Simulation summary

harmonic transition-state theory on optB88-vdW//rev-vdW-DF2 gives the ligand-elimination step MoH* + H* → Mo* + H2* on Mo(110) (remark: the same calculation in rev-vdW-DF2 missed its lab check on barriers; only an estimate, as no saddle converged) a log10 of the forward rate constant in s⁻¹ at 200 °C, per site at unit coverages of 3.6, a log10 of the forward rate constant in s⁻¹ at 300 °C, per site at unit coverages of 5.5, a log10 of the forward rate constant in s⁻¹ at 400 °C, per site at unit coverages of 6.8 and a 300 °C reverse rate constant per site at unit coverages, log10(k/s⁻¹) of 12.0.

harmonic transition-state theory on optB88-vdW//rev-vdW-DF2 predicts that the reaction CH3C(CH2)CH3* → CH3C(CH2)CH2* + H* on Si-terminated Mo3Si(110) (remark: the same calculation in rev-vdW-DF2 missed its lab check on barriers) has a log10 of the forward rate coefficient in s⁻¹ at 200 °C of 7.2, a log10 of the forward rate coefficient in s⁻¹ at 300 °C of 8.0, a log10 of the forward rate coefficient in s⁻¹ at 400 °C of 8.6, a 300 °C reverse rate constant per site at unit coverages, log10(k/s⁻¹) of 9.5 and a log10 of the reaction probability per gas-surface collision at 300 °C of -2.9.

harmonic transition-state theory on optB88-vdW//rev-vdW-DF2 gives the reaction Ni(tmeda)Cl2* → NiCl2* + tmeda* on Ni-terminated δ-Ni2Si(100) (axes b < a < c) (tmeda: tetramethylethylenediamine) (remark: the same calculation in rev-vdW-DF2 missed its lab check on barriers; the path may rise further; only an estimate, as no saddle converged) a log10 of the forward rate coefficient in s⁻¹ at 200 °C of 11.4, a log10 of the forward rate coefficient in s⁻¹ at 300 °C of 11.7, a log10 of the forward rate coefficient in s⁻¹ at 400 °C of 11.9, a 300 °C reverse rate constant per site at unit coverages, log10(k/s⁻¹) of -1.9 and a log10 of the reaction probability per gas-surface collision at 300 °C of 0.0.

harmonic transition-state theory on r2SCAN+rVV10//rev-vdW-DF2 gives BHCl(a) → BH(a) + Cl(a) on the Rh(111) facet (remark: the same calculation in rev-vdW-DF2 missed its lab check on barriers; the slab's lower magnetic state isn't used) a log10 of the forward rate coefficient in s⁻¹ at 200 °C of 11.9, a log10 of the forward rate coefficient in s⁻¹ at 300 °C of 12.0, a log10 of the forward rate coefficient in s⁻¹ at 400 °C of 12.1 and a 300 °C reverse rate constant per site at unit coverages, log10(k/s⁻¹) of 3.7.

harmonic transition-state theory on optB88-vdW//rev-vdW-DF2 predicts that the decomposition step of surface-bound cyclic CCCH2CHCHCHCHCH2 to cyclic CCCH2CHCHCHCHCH plus adsorbed H on Al/Ir-terminated IrAl(110) (remark: the same calculation in rev-vdW-DF2 missed its lab check on barriers) has a log10 of the forward rate coefficient in s⁻¹ at 200 °C of -2.9, a log10 of the forward rate coefficient in s⁻¹ at 300 °C of 0.0, a log10 of the forward rate coefficient in s⁻¹ at 400 °C of 2.1 and a 300 °C reverse rate constant per site at unit coverages, log10(k/s⁻¹) of -0.7.

harmonic transition-state theory on r2SCAN+rVV10//rev-vdW-DF2 predicts that the Langmuir–Hinshelwood step RuF4(ad) + Al(CH3CH(CH2)CH3)3F(ad) → Ru(CH3CH(CH2)CH3)F4(ad) + Al(CH3CH(CH2)CH3)2F(ad) on Al-terminated RuAl(100) (remark: the same calculation in rev-vdW-DF2 missed its lab check on barriers; the barrier may be too low, as DFT didn't follow the whole path) has a log10 of the forward rate constant in s⁻¹ at 200 °C, per site at unit coverages of 1.0, a log10 of the forward rate constant in s⁻¹ at 300 °C, per site at unit coverages of 3.0, a log10 of the forward rate constant in s⁻¹ at 400 °C, per site at unit coverages of 4.4 and a 300 °C reverse rate constant per site at unit coverages, log10(k/s⁻¹) of 3.2.

harmonic transition-state theory on r2SCAN+rVV10//rev-vdW-DF2 gives the reaction Ta(CH3O)3N* → Ta(CH3O)3* + N* on N-terminated ε-TaN(10-11) (remark: the same calculation in rev-vdW-DF2 missed its lab check on barriers; the saddle is mainly another motion than the bond's breaking) a log10 of the forward rate coefficient in s⁻¹ at 200 °C of -9.0, a log10 of the forward rate coefficient in s⁻¹ at 300 °C of -5.2, a log10 of the forward rate coefficient in s⁻¹ at 400 °C of -2.6 and a 300 °C reverse rate constant per site at unit coverages, log10(k/s⁻¹) of 2.7.

harmonic transition-state theory on optB88-vdW//rev-vdW-DF2 gives SiClCH3* → SiCH3* + Cl* on the Si-terminated TaSi2(10-12) surface (remark: the same calculation in rev-vdW-DF2 missed its lab check on barriers) a log10 of the forward rate coefficient in s⁻¹ at 200 °C of 8.8, a log10 of the forward rate coefficient in s⁻¹ at 300 °C of 9.5, a log10 of the forward rate coefficient in s⁻¹ at 400 °C of 10.0 and a 300 °C reverse rate constant per site at unit coverages, log10(k/s⁻¹) of 4.6.